First-principles data

crystal, system, functional, remark, result
Pd diffusing along the Cu(111)/TiN(111) CSL interface (Ti termination), "4:3 lattice match, 30° rotation, strains of -2.4% and -2.4% in TiN", RPBE, the same calculation in r2SCAN missed its lab check; an idealized interface, energy penalty for substitutional occupancy by Pd relative to its most stable state there 0.00 eV; energy of the Pd_Cu–v_Cu pair above the most favourable Pd configuration there 0.88 eV
Pd diffusion in bulk fcc Ir, -, RPBE, the same calculation in r2SCAN missed its lab check, energy penalty for substitutional occupancy by Pd relative to its most stable state there 0.00 eV; energy of the Pd_Ir–v_Ir pair above the most favourable Pd configuration there 1.47 eV